L10 AuCu, antimony substituting for gold, 1 in 16 by PBEsol => electronic density of states near the Fermi level (within about 0.4 eV) 0.297 states/eV per atom
Nb₃Ru (Pm3̄n), neutral ruthenium-site vacancy, 32-atom cell by v2-sregTM => electronic density of states near the Fermi level (within about 0.4 eV) 0.869 states/eV per atom
CaGe₂PdPt (I4̄m2) by HSE06 => electronic density of states near the Fermi level (within about 0.4 eV) 0.401 states/eV per atom
LaPt6Ge3Si (P-6m2), neutral Ge vacancy, 33-atom cell by PBEsol => electronic density of states near the Fermi level (within about 0.4 eV) 0.421 states/eV per atom
A15 GaNb₃ (Pm3̄n) by LDA => electronic density of states near the Fermi level (within about 0.4 eV) 1.304 states/eV per atom
CuGa₄Ni (Fmmm) by PBEsol => electronic density of states near the Fermi level (within about 0.4 eV) 0.424 states/eV per atom
Co₂NiO₄ (Imma), manganese substituting for cobalt (6-fold site), 1 in 8 by r2SCAN => electronic density of states near the Fermi level (within about 0.4 eV) 0.349 states/eV per atom, spin polarization near EF 32.68 %, net spin magnetization integrated over the cell 20 Bohr magnetons, largest on-site spin moment 2.757 Bohr magnetons
Al₁₁Ti₅ (P4mm) by optB86b-vdW => electronic density of states near the Fermi level (within about 0.4 eV) 0.474 states/eV per atom
WMo3P6As2 (Cm) by PBEsol => electronic density of states near the Fermi level (within about 0.4 eV) 0.195 states/eV per atom
Cu₂Ga₃Sc₃ (Cmcm), hafnium substituting for scandium (next to 4 Cu, 7 Ga and 4 Sc), 1 in 18 by HISS => electronic density of states near the Fermi level (within about 0.4 eV) 0.369 states/eV per atom
PtAg3 (Pm-3m) by PBEsol (remark: doubtful) => electronic density of states near the Fermi level (within about 0.4 eV) 0.307 states/eV per atom
Al₂Y₈Zn (P1̄), strontium substituting for yttrium (next to 2 Al, 10 Y and 1 Zn), 1 in 24 by r²SCAN+SOC => electronic density of states near the Fermi level (within about 0.4 eV) 0.960 states/eV per atom
InLa₂Pd₄Si₃ (P4̄m2), gold substituting for palladium (site 3 of 3), 1 in 16 by HSE06 => electronic density of states near the Fermi level (within about 0.4 eV) 0.437 states/eV per atom
Mo₈Ta₃W (P1), vanadium substituting for molybdenum (site 1 of 8), 1 in 16 by GAM => electronic density of states near the Fermi level (within about 0.4 eV) 0.512 states/eV per atom
Mo2Sb3 (C2/m), Bi substituting for Sb (site 3 of 3), 1 in 18 by r2SCAN (remark: doubtful: the average over energy may be far from the value at the Fermi level itself, and can even change the other way) => electronic density of states near the Fermi level (within about 0.4 eV) 0.450 states/eV per atom
Pt7Ag6 (R-3m) by HSE06 (remark: doubtful) => electronic density of states near the Fermi level (within about 0.4 eV) 0.359 states/eV per atom
ordered Hf₀.₅Ti₀.₅Te₂ (P3̄m1) by r²SCAN+rVV10 => electronic density of states near the Fermi level (within about 0.4 eV) 0.373 states/eV per atom
RhTa(001) slab (Pmma), 4.8 Å film by r2SCAN => electronic density of states near the Fermi level (within about 0.4 eV) 1.073 states/eV per atom
NbIr (P4/mmm) by r²SCAN+SOC => electronic density of states near the Fermi level (within about 0.4 eV) 0.828 states/eV per atom
CGaNb₂ MAX phase by BEEF-vdW => electronic density of states near the Fermi level (within about 0.4 eV) 0.409 states/eV per atom
BaIn₉Rh₂ (P6/mmm), palladium substituting for rhodium, 1 in 4 by r2SCAN => electronic density of states near the Fermi level (within about 0.4 eV) 0.308 states/eV per atom
Ga₂Hf₂W (P4/mbm), neutral tungsten on the hafnium site, 30-atom cell by LDA => electronic density of states near the Fermi level (within about 0.4 eV) 0.506 states/eV per atom
Ca₂Ga₄SiZn₃ (C222), cadmium substituting for gallium (site 3 of 3), 1 in 12 by r2SCAN => electronic density of states near the Fermi level (within about 0.4 eV) 0.241 states/eV per atom
Mo4AlGeC2 (P-6m2), Ga substituting for Ge, 1 in 4 by r²SCAN-L => electronic density of states near the Fermi level (within about 0.4 eV) 0.595 states/eV per atom
CoAl2 (P4/mmm), Si substituting for Al, 1 in 16 by r2SCAN => electronic density of states near the Fermi level (within about 0.4 eV) 0.419 states/eV per atom
Ge₂NbSb₂V (P4mm), zirconium substituting for niobium, 1 in 4 by MS-PBEl => electronic density of states near the Fermi level (within about 0.4 eV) 0.314 states/eV per atom
HfP₄Sb₄ScZr₆ (Cm) by r2SCAN => electronic density of states near the Fermi level (within about 0.4 eV) 0.367 states/eV per atom, energy relative to the composition-weighted average of HfZr₃Sb₂P₂ and ScZr₃Sb₂P₂ in their P3m1 forms -2.853 meV/atom
Y2CuAl7 (P4mm) by HSE06 => electronic density of states near the Fermi level (within about 0.4 eV) 0.318 states/eV per atom
NiRh₂Ta (I4/mmm), neutral tantalum-site vacancy, 32-atom cell by SCAN+rVV10 => electronic density of states near the Fermi level (within about 0.4 eV) 1.086 states/eV per atom
Mo₂PdPt₇W₂ (Pmm2) by mBEEF => electronic density of states near the Fermi level (within about 0.4 eV) 0.545 states/eV per atom
La₉MgSn₂ (P4/mmm) by r²SCAN-L (remark: doubtful: the average over energy may be far from the value at the Fermi level itself, and can even change the other way) => electronic density of states near the Fermi level (within about 0.4 eV) 1.318 states/eV per atom
Ta2CrCo (P4/mmm) by PBEsol => electronic density of states near the Fermi level (within about 0.4 eV) 0.912 states/eV per atom